Simulation summary

RPA@r²SCAN predicts that BaAgP in P63/mmc (remark: doubtful: it includes the strain energy of another functional's geometry) has a formation energy of -0.85 eV/atom.
PET-OMat-S (machine-learned potential) predicts that Pt2SnWS8 in C2/m, No. 12 has a formation energy of -0.34 eV/atom.
DFT-HSE06 predicts that rock-salt InSe has a volume per atom of 25.1 Å^3/atom.
DFT-r2SCAN predicts that Ni2PdFe2Mn in Pmmm, No. 47 has an average DOS within approximately ±0.4 eV of the Fermi level of 0.611 states/eV per atom and a max. atomic spin moment m_s of 3.552 μB.
PET-OMat-S (machine-learned potential) gives Bi3Ga4N in Pm-3m, No. 221 a Voigt–Reuss–Hill shear modulus of 17.45 GPa, an E_Hill of 46.71 GPa, a C11 of 115.8 GPa, a C12 of 14.43 GPa, a C44 of 6.87 GPa and a Hill-averaged Poisson ratio of 0.339.
PBEsol+DMFT predicts that Al3Ni2Co3Ti2 in P4mm, No. 99 (+4.5% uniaxial strain along [100]) has a maximum long-time d-shell magnetic moment in the paramagnetic phase of 0.403 μB, a largest equal-time local magnetic moment of any d shell of 1.624 μB and an effective mass enhancement of 1.437.
r²SCAN+rVV10 gives NbSr2AlO6 in I4/mmm, No. 139 (P4/mmm order with 100% unlike pairs) (remark: doubtful: it includes the strain energy of another functional's geometry) a formation energy of -3.42 eV/atom.
SevenNet-l3i5 (machine-learned potential) predicts that Mg2ZrCu in Cmcm has a Voigt–Reuss–Hill shear modulus of 20.06 GPa, an E_Hill of 54.74 GPa, a relative energy E_rel (reference: I4/mmm structure) of 53.24 meV per atom, a Hill-averaged Poisson ratio of 0.365, a longitudinal sound velocity v_l (polycrystalline) of 4.631 km s⁻¹ and an isotropic aggregate V_S of 2.138 km s⁻¹.
DFT-HSE06 predicts that BaLi4Sb2 in R-3m has a computed electronic band gap of 1.03 eV.
M06-SX predicts that PI5 in P4/nmm, No. 129 (at 8 GPa) has a computed electronic band gap of 0.00 eV.
PBEsol+D3(BJ) predicts that C4O6 in P21/c, No. 14 (remark: doubtful: it includes the strain energy of another functional's geometry) has a formation energy of -0.79 eV/atom.
PBEsol+DMFT predicts that VMg2O3 in Immm, No. 71 has a maximum long-time d-shell magnetic moment in the paramagnetic phase of 2.908 μB and a largest equal-time local magnetic moment of any d shell of 2.983 μB.